DFT results

Ti₂Sc₃N₄ [R3̄m]
functional: HSE06 hybrid DFT
atomic volume: 11.7 A^3/atom